{"compound": "orthorhombic MoO₉W₂", "space_group": "No. 65", "method": "DFT (PBE)", "remark": "doubtful: the gap is so narrow that the bands may be inverted", "electron effective mass [m₀]": 0.24}